Computed values

Calculations on molybdenum-site niobium (Nb_Mo) (next to 6 Se) in MoSeTe [P-6m2, #187] (1 in 8) with optB88-vdW (remark: doubtful: it includes the strain energy of another functional's geometry) yield a substitution energy of -0.92 eV.

With vdW-DF-C09, we obtain for the (110) AlTaO4 surface [I41md, #109] (4.6 Å film) a calculated band gap of 3.94 eV.

Calculations on a neutral magnesium monovacancy (V_Mg) (site 2 of 2) in Mg2TiSiO6 [R3, #146] (40-atom cell, from the pure elements) with RPBE (remark: doubtful: it includes the strain energy of another functional's geometry) yield a formation energy of 8.04 eV.

With GGA-PBEsol, we obtain for the (010) Zr2NbCN2 surface [Imm2, #44] (9.1 Å film) a work function of 2.79 eV.

Calculations on the (11-20) surface of In3AlP4 [P3m1] (8.1 Å film) with GGA-PBEsol yield an ionization energy of 5.51 eV.

Calculations on the (11-20) In2CTe surface [R3m, #160] (3.9 Å film) with WC yield an ionization energy of 4.96 eV.

With HSE, we obtain for the (10-10) HgS surface [P63mc, #186] (7.4 Å film) an electron affinity of 4.84 eV.

With GGA-PBE, we obtain for the (110) surface of AgAl3 [P2/c] (14.3 Å film) a surface energy of 0.89 J/m2.

Calculations on the (0001) surface of hcp Ni [P63/mmc] (12.1 Å film) with WC yield a net magnetic moment of 0.63 μB/atom.

Calculations on Co2AgCu [Cm, #8] with GGA-PBEsol yield a formation energy of 0.32 eV/atom.

With rSCAN, we obtain for the (010) ordered WGe0.5Si1.5 surface [Amm2, #38] (4.6 Å film) a work function of 4.74 eV.

Calculations on a sheet of WSTe [R3m, #160] (2 layers) with PBE+D3(BJ) yield a cleavage energy of 0.79 J/m2.